1. BaCa3Al8 (space group P3m1): r2SCAN meta-GGA real relative permittivity (n² − k²) at 633 nm -5.0, imaginary part of the dielectric function at 633 nm 17
2. Ca3Ti2Si4O14 (space group No. 15): r²SCAN+U depth of the opposite-spin VBM below the overall VBM 2.76 eV, width of the fully spin-polarized energy window above the CBM 0.59 eV
3. YAg2BiS4 (space group No. 10): r2SCAN meta-GGA shear modulus μ 17.4 GPa, E 48.1 GPa, Poisson's coefficient ν 0.38, crystal density 6.09 g/cm^3, B 66.0 GPa, universal anisotropy index A^U 2.4
4. Mg5Au4Sn (space group No. 123): r2SCAN meta-GGA minimum magnesium–gold bond distance d_min 2.81 Å, minimum magnesium–tin bond distance d_min 3.21 Å
5. Y2Sc4S9 (space group No. 165): r2SCAN meta-GGA minimum scandium–sulfur bond distance d_min 2.57 Å, minimum yttrium–sulfur bond distance d_min 2.69 Å
6. SrAg5In (space group No. 119): r2SCAN meta-GGA lightness (L*) 88, a* value 0.00, CIELAB b* 8, chroma in the CIE L*a*b* colour space 8
7. BaNiPuS4 (space group No. 2): r²SCAN shifted to the HSE06 gap long-wavelength limit of the optical refractive index n∞ 3.48, electronic part of the relative permittivity (εel) 12.1, RI at 589 nm 2.08, birefringence Δn at long wavelengths 0.985, birefringence Δn at 589 nm 1.162, direct-transition absorption onset at α = 1 × 10⁴ cm⁻¹ 0.79 eV
8. Y8SnSb5 (space group I-4): r²SCAN+rVV10 n(Y 4d) per atom summed over filled states 2.1, normalized first moment of the occupied Y 4d projected density of states about EF -2.38 eV, n(Sn 5s) per atom summed over filled states 1.3, normalized first moment of the occupied Sn 5s projected density of states about EF -7.67 eV, n(Sn 5p) per atom summed over filled states 3.2, normalized first moment of the occupied Sn 5p projected density of states about EF -2.11 eV